DFT results

According to B2GP-PLYP-D3(BJ)//ωB97X-D3(BJ), the gas-phase atomization of AgI to Ag + I (remark: not checked against measurements; includes a large, rough spin-orbit shift) has a bond dissociation energy D_0 of 2.37 eV.
At the B2GP-PLYP-D3(BJ)//ωB97X-D3(BJ) level, the gas-phase dissociation RhOI → RhO + I (remark: not checked against measurements) shows a bond dissociation energy D_0 of 2.41 eV.
According to ωB97M-V//ωB97X-D3(BJ), the gas-phase dissociation AlMe(NH3) → AlMe + NH3 (remark: not checked against measurements) has a bond dissociation energy D_0 of 0.39 eV.
According to r2SCAN-D4//ωB97X-D3(BJ), the gas-phase dissociation MoO2(acac)2 → MoO2(acac) + acac (acac: acetylacetonato) (remark: not checked against measurements) has a bond dissociation energy D_0 of 3.33 eV.
According to B2GP-PLYP-D3(BJ)//ωB97X-D3(BJ), the gas-phase dissociation SiMe3(dmae) → SiMe2(dmae) + CH3 (dmae: 2-dimethylaminoethoxo) (remark: not checked against measurements) has a bond dissociation energy D_0 of 3.84 eV.
According to ωB97M-V//ωB97X-D3(BJ), the gas-phase dissociation Ta(NtBu)H3 → Ta(NtBu)H2 + H (remark: not checked against measurements) has a bond dissociation energy D_0 of 3.41 eV.
According to r2SCAN-D4//ωB97X-D3(BJ), the gas-phase dissociation InCl(NH2)2 → In(NH2)2 + Cl (remark: not checked against measurements) has a bond dissociation energy D_0 of 3.95 eV.
At the r2SCAN-D4//ωB97X-D3(BJ) level, the dissociation of PO$_2$Cl into PO$_2$ and Cl in the gas phase (remark: not checked against measurements) shows a bond dissociation energy D_0 of 3.44 eV.
At the PBE0-D3(BJ)//ωB97X-D3(BJ) level, the gas-phase dissociation S(OMe)2 → S(OMe) + OCH3 (remark: not checked against measurements) shows a bond dissociation energy D_0 of 2.56 eV.
At the CCSD(T)//ωB97X-D3(BJ) level, the gas-phase dissociation MgH(NMe2) → Mg(NMe2) + H (remark: not checked against measurements) shows a bond dissociation energy D_0 of 2.97 eV.
According to r2SCAN-D4//ωB97X-D3(BJ), the dissociation of MoFCl into MoF and Cl in the gas phase (remark: not checked against measurements) has a bond dissociation energy D_0 of 4.07 eV.
At the ωB97M-V//ωB97X-D3(BJ) level, the gas-phase dissociation Me2CO → CH3CO + CH3 (parent molecule: acetone) (remark: not checked against measurements) shows a bond dissociation energy D_0 of 3.59 eV.
According to CCSD(T)//ωB97X-D3(BJ), the gas-phase dissociation TeCl(NMe2) → TeCl + NMe2 (remark: not checked against measurements) has a bond dissociation energy D_0 of 2.03 eV.
At the ωB97M-V//ωB97X-D3(BJ) level, the gas-phase dissociation Ru(Me-amd)(CO)2 → Ru(Me-amd)(CO) + CO (Me-amd: N,N'-dimethylacetamidinato) (remark: not checked against measurements; far from the other functionals) shows a bond dissociation energy D_0 of 2.11 eV.
At the PBE0-D3(BJ)//ωB97X-D3(BJ) level, the gas-phase dissociation SiF2(NCO) → SiF2 + NCO (remark: not checked against measurements) shows a bond dissociation energy D_0 of 3.13 eV.
According to ωB97M-V//ωB97X-D3(BJ), the gas-phase dissociation SiHMe2 → SiHMe + CH3 (remark: not checked against measurements) has a bond dissociation energy D_0 of 2.64 eV.